Simulation summary

HfGa3Al2 (Cmmm) by DFT (r2SCAN) => volume 16.7 Å³ per atom
Ti2FeIr9 (P4/mmm) by DFT (r2SCAN) => elastic constant (C11) 465 GPa, elastic constant (C12) 238 GPa, elastic constant (C13) 241 GPa, elastic constant (C33) 469 GPa, elastic constant (C44) 236 GPa, elastic constant (C66) 243 GPa
CaMg6NiO8 (P4/mmm) by r²SCAN+U => distance to the next valence band of its spin 0.39 eV
SrCa2ZnF8 (P2/m) by DFT (r2SCAN) (remark: elastically unstable) => elastic constant (C11) 110 GPa, elastic constant (C12) 69.0 GPa, elastic constant (C13) 54.3 GPa, elastic constant (C22) 132 GPa, elastic constant (C23) 50.1 GPa, elastic constant (C33) 167 GPa